Compound; System; Theory; Remark; Dissociation energy at 0 K [eV]
gas-phase dissociation InH3(py) → InH2(py) + H; py: pyridine; PBE0-D3(BJ)//ωB97X-D3(BJ); not checked against measurements; 3.01
the gas-phase dissociation Hf(NH2)2 → Hf(NH2) + NH2; -; PBE0-D3(BJ)//ωB97X-D3(BJ); "not checked against measurements; the spin-orbit correction may lower a closed shell slightly too much"; 4.35
gas-phase dissociation GeF4(NHMe2) → GeF4 + HNMe2; -; B2GP-PLYP-D3(BJ)//ωB97X-D3(BJ); not checked against measurements; 0.99
gas-phase dissociation Hf(NMe2)2(OiPr) → Hf(NMe2)(OiPr) + NMe2; -; r2SCAN-D4//ωB97X-D3(BJ); not checked against measurements; 3.96
the gas-phase dissociation MgHEt → MgEt + H; -; ωB97M-V//ωB97X-D3(BJ); not checked against measurements; 3.00
cleavage of the Re(OH)₂–OH bond in gas-phase Re(OH)₃; -; CCSD(T)//ωB97X-D3(BJ); "not checked against measurements; includes a large, rough spin-orbit shift; a ground state's spin is unsure"; 4.03
the gas-phase dissociation TeH(OMe) → Te(OMe) + H; -; ωB97M-V//ωB97X-D3(BJ); not checked against measurements; 2.59
gas-phase dissociation Hf(SiMe3)(OMe)3 → Hf(SiMe3)(OMe)2 + OCH3; -; B2GP-PLYP-D3(BJ)//ωB97X-D3(BJ); not checked against measurements; 5.60